First-principles data

unsupported 6-cation-layer HfO₂ (110) slab cleaved from the tetragonal P42/nmc phase, indexed with a = 3.6 Å, b = 3.6 Å, c = 5.2 Å, coverage of 1 HCl per 26 Å² on each surface / one-shot HSE06 on r2SCAN+rVV10 orbitals and geometries (remark: not checked against measurements; the film left that phase as it relaxed, and what it became depends on the search) / slab energy in excess of the bulk crystal and free HCl at 0 K, divided by the total area of both surfaces: -0.005 J/m^2 / E − E_ref (ref.: bulk monoclinic P21/c with isolated HCl at 0 K): 154.1 meV per cation
vacuum-separated Hf₀.₅Zr₀.₅O₂ (101) slab containing 3 cation layers and constructed from the monoclinic structure (space group P21/c), Hf planes alternating with Zr planes, no capping or adsorbates / r2SCAN+rVV10 (remark: not checked against measurements; the film left that phase as it relaxed, and what it became depends on the search) / slab energy in excess of the bulk crystal divided by the total area of both surfaces: 1.506 J/m^2 / total energy relative to the bulk m-phase (P21/c): 1289.5 meV per cation / size of the vacuum-level shift from one face to the other: 0.06 eV
slab model of the orthorhombic Pca21 ZrO₂ (001) surface (free-standing, 2 cation layers), polar c axis, 1×2 supercell, 1 O²⁻ added to the positive surface and as many removed from the negative surface per 53 Å² cell, surfaces labeled by the as-cut polarization / r2SCAN+rVV10 (remark: not checked against measurements; the film left that phase as it relaxed, and what it became depends on the search) / slab energy in excess of the bulk crystal divided by the total area of both surfaces: 1.610 J/m^2 / total energy relative to the bulk m-phase (P21/c): 1375.7 meV per cation / vacuum level step across the film (positive-polarization side minus negative-polarization side): 0.28 eV